Calculated properties

(0001) twin boundary in WC-type TaN, uniaxial strain normal to the GB at 0 K (transverse lattice clamped), 16-site supercell, 2.9 Å minimum lateral extent, 11 Å between boundaries, 520 eV cutoff, strain measured from the clean bicrystal; r²SCAN; distance between the N-Ta neighbours that the load stretches most (at the highest stress): 2.51 Å; radius of the largest void, to the nearest nucleus (at the highest stress): 1.9 Å; largest lateral slip between neighbouring atoms (at the highest stress): 0.0 Å
amorphous Ga-Zn oxide (Ga:Zn = 2:1), O atom (bonded to 2 Ga and 1 Zn; 3.26 Å from the defect) at interstitial H (charge -1; as H on metal; nearest metals Ga at 1.7 Å, Ga at 1.8 Å, Zn at 2.7 Å, Zn at 3.0 Å and Ga at 3.1 Å); HSE06 on r2SCAN geometries (remark: such values missed their lab check; a learned potential made the glass; usually not the lowest form at this charge); quadrupole coupling C_Q of ¹⁷O: 6.13 MHz
bare Cu(111), As atom (bonded to 3 C, and to Cu of the surface) of intact adsorbed AsMe3, coverage 1.14 per nm²; r2SCAN ΔSCF on r2SCAN+rVV10 geometries (remark: not checked against measurements); core-level As 3d5/2 binding-energy shift (relative to As bonded to 3 C in gaseous AsMe3, after adding the adsorbate-free surface's work function): -0.37 eV; initial-state part of the As 3d5/2 shift (relative to As bonded to 3 C in gaseous AsMe3, after adding the adsorbate-free surface's work function): 2.22 eV; final-state (screening) part of the As 3d5/2 shift (relative to As bonded to 3 C in gaseous AsMe3, after adding the adsorbate-free surface's work function): -2.59 eV
interstitial N near the interface of amorphous Al2O3 on amorphous InGaZnO4, 1.1 Å into the amorphous InGaZnO4 from interface 1, bonded to 1 Ga + 2 O at charge +3, bonded to 1 Al + 1 Ga + 1 O + 1 Zn at charge -1; HSE (remark: one site in one model; a metastable level; the glass itself may hold the carrier; not converged with the cell's size; this method missed its lab check); transition level above valence band of amorphous InGaZnO4 (+3/+2): 2.22 eV; transition level below conduction band of amorphous InGaZnO4 (+3/+2): 0.41 eV; transition level above valence band of amorphous Al2O3 (+3/+2): 1.82 eV; transition level below conduction band of amorphous Al2O3 (+3/+2): 3.62 eV
hydrogen interstitial (H_i) in amorphous In-Ta oxide with In:Ta = 5:1, site average, E_F at the conduction-band edge, referenced to ½H2; HISS (remark: a learned potential made the glass; not checked against measurements; single trapped electrons weren't searched, and may be lower in hybrids; some of its traps are shallow in r2SCAN, and may ionise in a larger cell); formation energy (charge -1): 0.20 eV
TiSi2 (Cmcm), Ru migration by the vacancy mechanism, on Ti's site, paired with a vacancy of Ti, axes a < c < b; optB86b-vdW on r2SCAN geometries (remark: the same calculation in r2SCAN missed its lab check; an upper bound); activation energy of diffusion at a fixed vacancy concentration: 4.07 eV
interstitial H near the interface of SiO2 on GaN(1-100), 1.3 Å into the GaN from interface 2, bonded to 1 N at charge +1, bonded to 3 Ga at charge -1; HSE (remark: one site in one model; its depth differs with its charge); net spin moment (charge state -1): 0.00 μB; length of the H atom's shortest bond, to Ga (charge state -1): 1.767 Å; intrinsic atomic orbital (IAO) charge of the H atom (charge state -1): -0.25 e
intermediate minimum on the potential energy surface for the gas-phase ligand exchange HfCl4 + Ga(CH3)3 → Hf(CH3)Cl3 + Ga(CH3)2Cl, 2S+1 = 1, bonds present: old and new, off-path structure; PBE0-D3(BJ)//ωB97X-D3(BJ) (remark: not checked against measurements); enthalpy at 298 K relative to the separated reactants: -39.5 kJ/mol
H(ads) on Ir(211) with an existing CO coverage of 7.3 nm⁻², surface cell area 1.09 nm²; RPBE//rev-vdW-DF2 (remark: the same calculation in rev-vdW-DF2 missed its lab check on clean surfaces; the layer rearranges into a lower form than its reference); formation energy (against H2(g)): -0.32 eV; change in adsorption energy from the clean surface (positive if weaker): 0.32 eV
a-SiO2 (4.1 F/nm²), N atom (bonded to 2 C and Hf, and to Si of the surface) of intact adsorbed Hf(NEt2)4, adsorbed at an areal density of 0.69/nm²; r2SCAN ΔSCF on r2SCAN+rVV10 geometries (remark: not checked against measurements; one small patch, and a learned potential made the glass; the surface is metastable, as it has a lower form); core-level N 1s binding-energy shift (relative to N bonded to 2 C and Hf in gaseous Hf(NEt2)4): 2.18 eV; initial-state part of the N 1s shift (relative to N bonded to 2 C and Hf in gaseous Hf(NEt2)4): 2.68 eV; final-state (screening) part of the N 1s shift (relative to N bonded to 2 C and Hf in gaseous Hf(NEt2)4): -0.50 eV
metal-ferroelectric-metal stack of (111)-oriented Pca2_1 ZrO2 and V(111) electrodes at zero bias, film of 6 cation planes, bcc V strained to match the film, sharp interfaces with a single domain, polarization referenced to cubic fluorite, plane 1 at the interface the polarization points away from; r2SCAN+rVV10 (remark: not checked against measurements; an electrode reconstructed); mean cation Bader charge in cation plane 1: 2.49 e; mean cation Bader charge in cation plane 2: 2.68 e; mean cation Bader charge in cation plane 3: 2.68 e; mean cation Bader charge in cation plane 4: 2.68 e; mean cation Bader charge in cation plane 5: 2.68 e; mean cation Bader charge in cation plane 6: 2.38 e
gaseous Co(CO)2(NO)(thf), name: dicarbonyl(nitrosyl)(tetrahydrofuran)cobalt; G0W0@ωB97X-D3(BJ)//ωB97X-D3(BJ) (remark: not checked against measurements; spin-contaminated); binding energy of occupied level 31 (counted from the highest, with levels of like energy grouped): 20.4 eV; binding energy of occupied level 32 (counted from the highest, with levels of like energy grouped): 20.8 eV; binding energy of occupied level 33 (counted from the highest, with levels of like energy grouped): 21.6 eV; binding energy of occupied level 34 (counted from the highest, with levels of like energy grouped): 24.5 eV; binding energy of occupied level 35 (counted from the highest, with levels of like energy grouped): 25.5 eV; binding energy of occupied level 36 (counted from the highest, with levels of like energy grouped): 32.8 eV
product complex of the gas-phase protolysis MgCp2 + HCl → MgCpCl + CpH, spin singlet; PBE0-D3(BJ)//ωB97X-D3(BJ) (remark: not checked against measurements); enthalpy at 298 K relative to the separated reactants: -79.1 kJ/mol
Al2 Au1 (Fm-3m, No. 225), vacancy-mediated Hf diffusion, occupying the Al lattice site, associated with a missing Al atom; RPBE on r2SCAN geometries (remark: the same calculation in r2SCAN missed its lab check); activation energy of diffusion at a fixed vacancy concentration: 0.71 eV
otherwise H-covered Ge(001) with a (2×1) reconstruction, reaction SiHCl3(g) → SiHCl2* + Cl* (dissociative adsorption; SiHCl2 goes to the Ge atom and Cl to the Ga atom) at the two atoms of one dimer (bare Ge and bare Ga), 2.56 nm² surface cell; HSE06-D3(BJ)//r2SCAN+rVV10 (remark: not checked against measurements); adsorption energy before reaction (negative if bound): -0.69 eV
cubic BN, Mg–Mg complex (Mg_B–Mg_B), charge -1, spin 1/2, about C2v symmetry, nucleus: N with 3 B at 1.51 to 1.53 Å and 1 Mg at 1.84 Å, 2.75 Å from the atom with the most spin, mean of 2 alike; DD-PBE0 on HSE06 geometries; isotropic ¹⁴N hyperfine coupling a: 5.10 MHz; axial ¹⁴N hyperfine coupling b (A∥ = a + 2b): 5.69 MHz; quadrupole coupling eQVzz/h of ¹⁴N: -2.60 MHz; net spin on the atom (in its Voronoi cell): 0.092 electrons
α-Al2O3(0001) hydroxylated to 15.3 bridging OH/nm², reaction O-H* + SiH2(NMe2)2 → O-SiH2(NMe2)* + HNMe2 (first ligand exchange), 1.37 nm² supercell; transition-state theory on r2SCAN+rVV10 (remark: this method missed its lab check on barriers); log10 of the rate constant of crossing the barrier in s⁻¹ (from the adsorbed state, 100 °C): 5.0; log10 of the rate constant of crossing the barrier in s⁻¹ (from the adsorbed state, 200 °C): 6.5; log10 of the rate constant of crossing the barrier in s⁻¹ (from the adsorbed state, 300 °C): 7.4; log10 of the rate constant of crossing the barrier in s⁻¹ (from the adsorbed state, 400 °C): 8.0
monoclinic HfO2 (P2_1/c, No. 14), W–vacancy complex (W_Hf–V_Hf), charge -1, spin 1/2, about C1 symmetry, nucleus: Hf with 7 O at 2.04 to 2.26 Å, 4.28 Å from the atom with the most spin; r2SCAN on HSE06 geometries (remark: this charge is never the stable one; the isotropic part lacks core polarization); isotropic ¹⁷⁷Hf hyperfine coupling a: 1.79 MHz; axial ¹⁷⁷Hf hyperfine coupling b (A∥ = a + 2b): 0.44 MHz
missing N atom near the interface of an Al2SiO5 film on GaN(0001), depth 0.8 Å in GaN, interface 2 = N-polar (000-1) GaN meeting Al2SiO5, 3 Ga + 1 Si nearest neighbours; HSE (remark: one site in one model; one charge is only metastable; this method missed its lab check; includes rebonding); vertical level above valence band of GaN (charge -2 to -1): 3.39 eV; relaxation energy after the vertical transition (charge -2 to -1): 0.82 eV; mass-weighted displacement ΔQ between the charge states (-1/-2): 3.8 amu^½ Å
Ga1 N1, Cd–Cd complex (Cd_Ga–Cd_Ga), N↑ − N↓ equivalent to 1 μB at q = -1 and 0 μB at q = -2; DD-r2SCAN (remark: the pair isn't bound at some charges; such values missed their lab check); vertical emission energy if radiative (electron capture at charge -1): 1.64 eV; vertical photoionization energy (electron release from charge -2): 2.50 eV; vertical emission energy if radiative (hole capture at charge -2): 1.19 eV; vertical photoionization energy (hole release from charge -1): 2.05 eV
reaction Co(acac)2* → Co(acac)* + acac* on Co/Si-terminated CoSi(100) precovered with 10.2 H per nm², 1.56 nm² cell, acac: acetylacetonate; RPBE//rev-vdW-DF2 (remark: DFT didn't follow the whole path); energy of the transition state relative to the gas-phase reactant: 2.45 eV
cubic zinc-blende AlN with 8.33% of the cations substituted by B and 8.33% by Y, fully relaxed Al40B4Y4N48 supercell, one special quasi-random structure; r²SCAN (remark: not checked against measurements); energy relative to the wurtzite phase: 53.3 meV per formula unit
gas-phase formation of NbBrCl4 and HCl from NbCl5 and HBr by protonolysis; PBE0-D3(BJ)//ωB97X-D3(BJ) (remark: the same calculation in ωB97M-V missed its lab check on activation energies); activation enthalpy at 298 K (from separated reactants, singlet path): 7.9 kJ/mol
hybrid organosilica glass (SiCOH) with CH2 substituted for one in four bridging oxygens (simulation cell Si32C16O48H32), reaction Si-O + H2S → Si-SH + H-O of one molecule with one Si-O bond, single site chosen for a low-energy transition state: bond length 1.63 Å, Si under attack with 3 O and 1 C neighbors, departing O with 2 Si neighbors and a bond angle of 138°; r2SCAN+rVV10 (remark: the glass is a bond-switching model; rough, as the saddle's unstable mode wasn't resolved); zero-point correction to the transition-state energy (relative to the free gas and the empty glass): 0.13 eV
Ni2 Si1 (Pnma, No. 62), diffusion of interstitial S, migration saddle of highest energy along [010], S surrounded by 6 Ni and 3 Si, off-site Si host atoms; r²SCAN; shortest S-Ni distance: 2.01 Å; shortest S-Si distance: 2.06 Å; distance of S from the nearest ideal Si site (a vacated one): 1.25 Å; length of S's hop: 1.85 Å
m-ZrO2, Y–H complex (Y_Zr–H_i), charge +1, spin 1/2, about C1 symmetry, nucleus: Zr with 7 O at 2.08 to 2.19 Å, 2.08 Å from the atom with the most spin; HSE (remark: a lower, rearranged state exists); quadrupole coupling eQVzz/h of ⁹¹Zr: -32.7 MHz; field-gradient asymmetry η: 0.56; net spin on the atom (in its Voronoi cell): -0.022 electrons; net s spin on the atom (in its PAW sphere): -0.003 electrons; net p spin on the atom (in its PAW sphere): -0.001 electrons; net d spin on the atom (in its PAW sphere): -0.016 electrons
SiH(NMe2)3 adsorbed on bare TiN(111), ending in Ti, molecularly adsorbed at 1.08 per nm²; rev-vdW-DF2 (remark: at best metastable, as a reacted form is lower in r2SCAN+rVV10); shortest bond from adsorbate N to surface Ti: 2.24 Å
Cu(cyclo[CCHCHCHCH]) adsorbed on Al/Cu-terminated θ-CuAl2(101); rev-vdW-DF2; shortest bond from adsorbate Cu to surface Al: 2.47 Å; shortest bond from adsorbate Cu to surface Cu: 2.61 Å; shortest bond from adsorbate C to surface Cu: 2.02 Å; shortest bond from adsorbate C to surface Al: 2.05 Å; longest C-C bond length within the adsorbate: 1.49 Å; Cu-C bond length within the adsorbate: 2.13 Å
clean Pd(111), ordered monolayer of the amine C4H11N (R-NH2 → RNH2*, R = butyl), 4.36 molecules/nm², 2 per cell; rev-vdW-DF2 (remark: this kind of calculation missed its lab check; r2SCAN+rVV10's magnetism here may be an artefact); monolayer thickness (from the uncoated surface's top atom to the molecules', not counting H): 5.7 Å
wurtzite AlN with P on 4.17% of the anion sites, stress-free, Al48P2N46 cell; HSE06 on r2SCAN+rVV10 geometries (remark: this method missed its lab check); computed band gap (counting any defect levels): 4.71 eV
amorphous ternary oxide containing indium and zinc in a mole ratio of 1 to 3, O atom (bonded to 2 In and 1 Zn; 3.59 Å from the defect) at an O vacancy holding one H (charge -1; as H on metal; the missing O was bonded to 3 In and 1 Zn; nearest metals In at 1.6 Å, In at 2.0 Å, Zn at 2.3 Å, In at 2.7 Å and In at 3.6 Å); r²SCAN (remark: such values missed their lab check; a learned potential made the glass; it may ionize in a larger cell; metals trap two of the electrons, and in HSE06 such forms are almost never as stable as charge +1); quadrupole coupling C_Q of ¹⁷O: 4.87 MHz; field-gradient asymmetry η: 0.19
SiH3CH3* dissociation to SiH2CH3* + H* on the (111) face of Si-terminated CoSi2 carrying 3.6 CO per nm², surface cell area 1.12 nm²; RPBE//rev-vdW-DF2 (remark: any barrier to entering the layer is left out); energy of the transition state relative to the gas-phase reactant: 0.89 eV